Computed values

| compound | case | functional | remark | energy cost of releasing the etch product from the surface into the gas phase [eV] |
|---|---|---|---|---|
| six-coordinate site of α-AlF₃(011̄2) | reaction Al(tfac)3* → Al vacancy + Al(tfac)3(g) (tfac = trifluoroacetylacetonate) at a top Al atom (originally bonded to 6 F), cell area 1.92 nm² | ωB97M-V//r2SCAN+rVV10 | not checked against measurements; a state may be metastable | 3.82 |
| F-terminated m-ZrO₂(1̄11) (18.0 F nm⁻²) | reaction ZrH4* → Zr vacancy + ZrH4(g) at a top Zr atom (originally bonded to 6 F; already out on the surface, 6.4 Å from its lattice site), 1.33 nm² cell of a rebuilt version of the surface | RPBE//r2SCAN+rVV10 | not checked against measurements; includes a rearrangement of the surface; the surface has many rebuilt forms, and lower ones may exist; the surface is metastable, as it has a lower form | 1.79 |
| pristine bixbyite Y₂O₃(111) surface | reaction YCl3(NH3)* + 3 H* (on O) → Y vacancy holding 3 H + YCl3(NH3)(g) at a top Y atom (originally bonded to 5 O), cell area 1.94 nm² | r2SCAN+rVV10 | not checked against measurements; a state may be metastable | 6.62 |